First-principles data

chalcopyrite AgInS<sub>2</sub> (space group No. 122) was studied in MN12-SX, where its calculated VBM–CBM gap equals 1.24 eV. As measured, AgInS2 (I-42d) has a band gap of 1.9 eV (chalcopyrite, direct, at unspecified low temperature, electroreflectance).
tetragonal Mg<sub>2</sub>CuAlS<sub>4</sub> (space group No. 121) was studied in HSE06, where its calculated E<sub>g</sub> (direct) equals 3.522 eV and its reciprocal of the direction-averaged inverse hole effective mass equals 1.399 m_e.
orthorhombic NbMo<sub>2</sub>Pt<sub>2</sub>Al<sub>4</sub> (space group No. 21) (at 4 GPa) was studied in PET-OMat-S (machine-learned potential), where its volume per atom equals 15.4 Å³/atom.
orthorhombic Ru<sub>2</sub>Rh<sub>3</sub>Ag<sub>3</sub> (space group No. 25) was studied in PBEsol+DMFT, where its max. long-lived d moment (PM state) equals 0.608 Bohr magnetons, its maximum short-time (τ = 0) d-shell moment equals 1.696 Bohr magnetons and its quasiparticle mass enhancement 1/Z equals 1.424.
Within vdW-DF, triclinic C<sub>24</sub>H<sub>12</sub>Cl<sub>4</sub>N<sub>4</sub>O<sub>2</sub>S<sub>8</sub> (space group No. 2) is found to have an electronic density of states near the Fermi level (within about 0.4 eV) of 0.083 states/eV per atom.
Within r2SCAN, hexagonal RhGa<sub>2</sub>Al<sub>6</sub> (space group No. 189) is found to have an electronic density of states near the Fermi level (within about 0.2 eV) of 0.251 states/eV per atom.
Within SevenNet-0 (machine-learned potential), orthorhombic IrOsLa₂Si₄ (space group No. 38) is found to have a volume per atom of 19.1 Å³/atom.
Within HSE06, tetragonal ordered ZnSe<sub>0.2</sub>Te<sub>0.8</sub> (space group No. 82) is found to have a formation energy of -0.66 eV atom⁻¹.
orthorhombic ordered Zn<sub>0.5</sub>Cd<sub>0.5</sub>S<sub>0.5</sub>Se<sub>0.25</sub>Te<sub>0.25</sub> (space group No. 38) was studied in PET-OMat-S (machine-learned potential), where its lowest ω<sub>opt</sub>(Γ) (< 0 if imaginary) equals 40.95 cm⁻¹.
La2Al4Si4ON (space group P4/mmm) (on the lattice of La2Rh4Si4ON) was studied in PBEsol, where its calculated VBM–CBM gap equals 0.00 eV.
monoclinic Li<sub>4</sub>CdN<sub>2</sub> (space group No. 12) (+1.2% (0001) biaxial strain) was studied in MACE-MPA-0 (machine-learned potential), where its volume per atom equals 11.6 Å³/atom.
orthorhombic Pt<sub>10</sub>InPb (space group No. 47) was studied in r2SCAN+rVV10, where its electronic density of states near the Fermi level (within about 0.4 eV) equals 0.790 states/eV per atom.
trigonal ScAlSi<sub>2</sub> (space group No. 164) was studied in r2SCAN, where its volume per atom equals 17.8 Å³/atom.
orthorhombic Ag<sub>13</sub>In<sub>3</sub> (space group No. 38) was studied in HSE06, where its calculated VBM–CBM gap equals 0.00 eV.
Within HSEsol, hexagonal Kr (space group No. 194) is found to have a calculated VBM–CBM gap of 8.60 eV. Measurements on Kr (solid) find a band gap of 11.6 eV (between occupied and unoccupied single-particle bands).
Within B1WC, tetragonal ordered Zn<sub>0.5</sub>Cd<sub>0.5</sub>TlF<sub>3</sub> (space group No. 123) (at 3 GPa) is found to have a calculated VBM–CBM gap of 4.81 eV.
monoclinic C<sub>6</sub>F<sub>4</sub>I<sub>2</sub> (space group No. 14) (-2% (001) biaxial strain) was studied in HSE06+D3, where its calculated E<sub>g</sub> (direct) equals 4.063 eV.
tetragonal U<sub>2</sub>Cu<sub>4</sub>Sb<sub>5</sub> (space group No. 139) was studied in PBEsol, where its crystal density equals 9.984 g/cc, its mean distance to the closest neighbouring atom equals 2.770 Å, its a-axis length equals 4.296 Å, its unit-cell parameter c equals 24.14 Å and its avg. 1NN shell distance (Sb site) equals 2.873 Å.
Within r2SCAN, orthorhombic ordered Cs<sub>1.5</sub>Rb<sub>0.5</sub>IrClBr<sub>5</sub> (space group No. 25) (at 2 GPa) (remark: doubtful: the average over energy may be far from the value at the Fermi level itself, and can even change the other way) is found to have a spin polarisation near the Fermi level of -50.68 %.
cubic NaBaZnSb (space group No. 216) (with the lattice vectors of NaBaHgSb) was studied in r2SCAN (remark: doubtful), where its reciprocal of the direction-averaged inverse hole effective mass equals 0.680 m_e.
Hf5TaVC3 (space group P3m1) was studied in PBEsol, where its volume per atom equals 15.5 Å³/atom.
Within PET-MAD-S 1.6 (machine-learned potential), trigonal ordered Zn<sub>0.375</sub>Hg<sub>0.625</sub>Se<sub>0.5</sub>Te<sub>0.5</sub> (space group No. 156) (Cm ordering, 50% unlike pairs) is found to have a volume per atom of 29.9 Å³/atom.
orthorhombic Ti<sub>2</sub>VAu (space group No. 40) was studied in HSE06, where its lowest ω<sub>opt</sub>(Γ) (< 0 if imaginary) equals 107.5 cm⁻¹.
Within LAK, trigonal Ge<sub>9</sub>Si<sub>2</sub>C (space group No. 156) is found to have an electronic density of states near the Fermi level (within about 0.4 eV) of 0.060 states/eV per atom.
Within rev-vdW-DF2, Bi2Te3 (space group C2/m) (at 2 GPa) is found to have a longest Bi bond length in the first coordination shell of 3.316 Å and a change in cell volume of -5.930 %.
Within r2SCAN+D3(BJ), C14H14B2N2O12Pt (space group P-1) (at 6 GPa) is found to have an a-axis length of 3.217 Å, a cell length b of 9.625 Å, a crystal density of 2.853 g/cc, a mean distance to the closest neighbouring atom of 1.146 Å, a smallest first-neighbour distance of carbon of 1.073 Å and a longest C bond length in the first coordination shell of 1.566 Å.
Within r2SCAN, trigonal Hf<sub>10</sub>Ga<sub>6</sub>N (space group No. 162) (shear strain of +2.25% between the [11-20] and [1-100] directions) is found to have an electronic density of states near the Fermi level (within about 0.4 eV) of 0.604 states/eV per atom, a strain energy E<sub>s</sub> of 2.099 meV/atom and a shear stress of 1.749 GPa.
Within r2SCAN, La2HfRh4Ge3 (space group P-4m2) (+1% biaxial strain in the (100) plane) is found to have a unit-cell parameter c of 10.97 Å, a crystal density of 9.315 g/cc, a mean distance to the closest neighbouring atom of 2.673 Å, a smallest first-neighbour distance of hafnium of 2.624 Å, a longest Hf bond length in the first coordination shell of 2.647 Å and an out-of-plane strain ε<sub>⊥</sub> for the (100) orientation of -1.091 %.
Within r2SCAN, TaRu (space group P4/mmm) (+1.5% uniaxial strain along [001], other dimensions held) is found to have an electronic density of states near the Fermi level (within about 0.2 eV) of 0.937 states/eV per atom, an average Fermi velocity of 5.100 10⁵ m/s, a strain energy E<sub>s</sub> of 3.840 meV/atom and a tension-positive uniaxial stress of 5.363 GPa.
Within LDA, trigonal ordered SnS<sub>1.5</sub>Te<sub>0.5</sub> (space group No. 156) is found to have an electronic density of states near the Fermi level (within about 0.2 eV) of 0.258 states/eV per atom.
Within r2SCAN, cubic CuVO<sub>3</sub> (space group No. 204) (-1% (001) biaxial strain) is found to have a crystal density of 5.827 g/cc, a mean distance to the closest neighbouring atom of 1.930 Å, a smallest first-neighbour distance of vanadium of 1.885 Å, a longest V bond length in the first coordination shell of 1.909 Å and an out-of-plane strain ε<sub>⊥</sub> for the (001) orientation of 0.710 %.
tetragonal Ti<sub>2</sub>CoPd (space group No. 123) was studied in EAM (force field) (remark: without LO-TO splitting), where its maximum zone-center phonon frequency (no LO-TO splitting) equals 280 cm⁻¹.